First-principles data

rhombohedral CrNb3(PO4)6 (space group R3, no. 146) / r2SCAN+U / distance between the nearest phosphorus and oxygen atoms: 1.49 Å / distance between the nearest niobium and oxygen atoms: 1.94 Å / distance between the nearest chromium and oxygen atoms: 1.96 Å
monoclinic LiFe2Br6 (space group C2/c, no. 15) / r2SCAN+U+rVV10 / distance between the nearest iron and bromine atoms: 2.36 Å / distance between the nearest lithium and bromine atoms: 2.49 Å
Laves phase CsBi2 (space group Fd-3m, no. 227) / r2SCAN+rVV10 / NN Bi–Bi separation: 3.43 Å / distance between the nearest cesium and bismuth atoms: 4.02 Å
ScPd8Ag2 (space group C2/m) / DFT (r2SCAN) / NN Pd–Pd separation: 2.76 Å / distance between the nearest scandium and palladium atoms: 2.77 Å / distance between the nearest palladium and silver atoms: 2.80 Å
cubic V (space group Im-3m, no. 229) / DFT (r2SCAN) / NN V–V separation: 2.58 Å
monoclinic Co3O5F (space group P2/m, no. 10) / r2SCAN+U / distance between the nearest cobalt and oxygen atoms: 1.81 Å / distance between the nearest cobalt and fluorine atoms: 1.94 Å
hexagonal Cs3OBr (space group P63/mmc, no. 194) / r2SCAN+rVV10 / distance between the nearest cesium and oxygen atoms: 2.78 Å / distance between the nearest cesium and bromine atoms: 3.86 Å
tetragonal ScTiSn (space group P4/nmm, no. 129) / DFT (r2SCAN) / distance between the nearest titanium and tin atoms: 2.91 Å / distance between the nearest scandium and tin atoms: 2.96 Å
orthorhombic Sc5Pd2In4 (space group Pbam, no. 55) / DFT (r2SCAN) / distance between the nearest scandium and palladium atoms: 2.70 Å / distance between the nearest palladium and indium atoms: 2.87 Å / distance between the nearest scandium and indium atoms: 3.06 Å
rhombohedral LaCo2Zn (space group R-3m, no. 166) / DFT (r2SCAN) / distance between the nearest cobalt and zinc atoms: 2.43 Å / distance between the nearest lanthanum and cobalt atoms: 2.73 Å
hexagonal Sc4AuC2Bi (space group P-6m2, no. 187) / DFT (r2SCAN) / distance between the nearest scandium and carbon atoms: 2.28 Å / distance between the nearest scandium and gold atoms: 2.88 Å / distance between the nearest scandium and bismuth atoms: 3.21 Å
monoclinic Ca6NiAg2 (space group P21/c, no. 14) / DFT (r2SCAN) / distance between the nearest calcium and nickel atoms: 2.73 Å / distance between the nearest calcium and silver atoms: 3.08 Å
tetragonal Dy2ReO5 (space group I4/m, no. 87) / DFT (r2SCAN) / distance between the nearest rhenium and oxygen atoms: 1.91 Å / distance between the nearest dysprosium and oxygen atoms: 2.26 Å
orthorhombic ordered CaGa1.5Al0.5 (space group Fmmm, no. 69) / DFT (r2SCAN) / NN Ga–Ga separation: 2.46 Å / distance between the nearest gallium and aluminum atoms: 2.49 Å / distance between the nearest calcium and gallium atoms: 3.27 Å / distance between the nearest calcium and aluminum atoms: 3.30 Å
monoclinic Sc3MgN (space group Cm, no. 8) / DFT (r2SCAN) / distance between the nearest scandium and nitrogen atoms: 2.20 Å / distance between the nearest scandium and magnesium atoms: 3.18 Å
tetragonal BaIn2Sn2 (space group I4/mmm, no. 139) / DFT (r2SCAN) / distance between the nearest indium and tin atoms: 2.83 Å / distance between the nearest barium and tin atoms: 3.81 Å
tetragonal ordered Ta4.5Nb0.5Se0.5S1.5 (space group P4mm, no. 99) / r2SCAN+rVV10 / distance between the nearest niobium and sulfur atoms: 2.52 Å / distance between the nearest tantalum and sulfur atoms: 2.53 Å / distance between the nearest tantalum and selenium atoms: 2.65 Å / NN Ta–Ta separation: 2.84 Å
Rb2Sr2NpO6 (space group C2/m) / r2SCAN+U / distance between the nearest neptunium and oxygen atoms: 2.08 Å / distance between the nearest strontium and oxygen atoms: 2.49 Å / distance between the nearest rubidium and oxygen atoms: 2.88 Å
triclinic Mn3Se4 (space group P-1, no. 2) / DFT (r2SCAN) / distance between the nearest manganese and selenium atoms: 2.48 Å
SrLa14Y (space group P4/mmm) / DFT (r2SCAN) / NN La–La separation: 3.68 Å / distance between the nearest lanthanum and yttrium atoms: 3.79 Å / distance between the nearest strontium and lanthanum atoms: 3.82 Å
orthorhombic RhSi2 (space group Cmce, no. 64) / DFT (r2SCAN) / NN Si–Si separation: 2.37 Å / distance between the nearest rhodium and silicon atoms: 2.43 Å
monoclinic Ba3SiBr2 (space group C2/m, no. 12) / r2SCAN+rVV10 / distance between the nearest barium and silicon atoms: 3.22 Å / distance between the nearest barium and bromine atoms: 3.36 Å
trigonal BaBiSb (space group P3m1, no. 156) / r2SCAN+rVV10 / distance between the nearest bismuth and antimony atoms: 3.05 Å / distance between the nearest barium and antimony atoms: 3.67 Å
BaIn2HfF8 (space group P2/m) / DFT (r2SCAN) / distance between the nearest hafnium and fluorine atoms: 1.99 Å / distance between the nearest indium and fluorine atoms: 2.56 Å / distance between the nearest barium and fluorine atoms: 2.64 Å